DFT results

| Crystal | Space group | Theory | Result |
|---|---|---|---|
| Ag4SSe | P4mm | MACE-MPA-0 (machine-learned potential) | incompressibility 20 GPa |
| cadmium(II) telluride | P63/mmc | DFT (r2SCAN) | DOS within ~0.2 eV of EF 0.210 states/eV per atom; avg. Fermi velocity vF 4.021 10⁵ m/s |